r2SCAN meta-GGA run on amorphous InGaZnO₄ (a-InGaZnO₄), In atom (bonded to 6 O; 3.16 Å from the defect) at interstitial H (charge +1; as a hydroxyl; nearest metals In at 2.5 Å, Ga at 2.5 Å, Zn at 2.5 Å, In at 2.5 Å and In at 3.0 Å) (remark: such values missed their lab check, which had only other elements; a learned potential made the glass) finished: C_Q(¹¹⁵In) = -99 MHz, quadrupolar asymmetry parameter η_Q = 0.70
r2SCAN with semicore states run on amorphous In-Ga-Zn oxide (In:Ga:Zn = 2:1:1), In atom (bonded to 5 O at 2.09 to 2.20 Å), defect-free, quenched sample 5 (remark: such values missed their lab check, which had only other elements; a learned potential made the glass) finished: C_Q(¹¹⁵In) = 182 MHz